GaAg3Pd4(100) surface in No. 139, 4.2 Å film by HSEsol => calculated band gap 0.00 eV
In4Au3Sb2 in No. 156 by r2SCAN meta-GGA => lattice constant a 4.669 Å, lattice constant c 11.77 Å
Pd2PtSrAs in No. 12, Sr-site Ca, 1 in 6 by HSEsol => density of states within about 0.4 eV of the Fermi level 0.346 states/eV per atom
Ru5Zr4Y(110) surface in No. 123, 6.9 Å film by r2SCAN+SOC (remark: doubtful: it includes the strain energy of another functional's geometry) => surface energy 2.26 J/m2
InFeTa2O8 in Cm by LAK (remark: doubtful: it includes the strain energy of another functional's geometry) => formation energy -2.68 eV/atom
K2P2O5F2 in No. 15 by DD-RSH-CAM+SOC => calculated widest gap near the Fermi level 10.76 eV, calculated gap between filled and empty levels 10.76 eV
Mg2SrH6 in No. 162 by HSE06 hybrid DFT => volume 13.0 Å³/atom
BaScSi in P4/nmm, (100) surface, 9.5 Å film by TM => density of states within about 0.2 eV of the Fermi level 1.235 states/eV per atom
In2Te3 in No. 1, In-site Zn (4-fold site), 1 in 14 by r2SCAN+D3(BJ) (remark: doubtful) => substitution energy 0.58 eV
Sc5Ag4In in P4/mmm by r2SCAN+D3(BJ) => density of states within about 0.4 eV of the Fermi level 0.833 states/eV per atom
VNb2HfN4 in No. 156, neutral N vacancy defect (next to 3 Hf and 3 Nb), 32-atom cell by PBEsol+DMFT => largest lasting moment of a d shell in the paramagnet 0.209 μB, largest instantaneous moment of a d shell 1.737 μB
PbAgCs2Br6 in No. 87 by r2SCAN meta-GGA => bulk modulus 26 GPa
V2W in C2/m by SevenNet-l3i5 (machine-learned potential) => volume 14.3 Å³/atom
ordered Hf0.625Zr0.375N in No. 10 by SevenNet-l3i5 (machine-learned potential) => formation energy -1.77 eV/atom
Hg3BeS4(100) surface in No. 121, 11.2 Å film by DFT (PBEsol) => calculated band gap 0.81 eV
BaAs2O6 in No. 15, As-site Ge (6-fold site), 1 in 8 by MACE-MPA-0+D3(BJ) (machine-learned potential) => substitution energy -0.26 eV